Calculated properties

monoclinic CoFe<sub>4</sub>VO<sub>8</sub> (C2/m, No. 12) by r2SCAN => maximum local magnetic moment 3.64 μB, net magnetization 0.32 T, magnitude of the spin polarization at the Fermi level 56 %, energetic preference for ferromagnetism over the lowest-lying alternative ordering -222 meV per magnetic atom
cubic NaSr<sub>2</sub>Cd (Fm-3m, No. 225) by r2SCAN => magnetic moment 0.0 Bohr magnetons per atom
orthorhombic NaBS<sub>2</sub>O<sub>8</sub> (P222, No. 16) by HSE06 => computed minimum direct energy gap 8.11 eV
NaBa4Sb3O12 (Im-3m) by HSE06 => computed bandgap energy 3.7 eV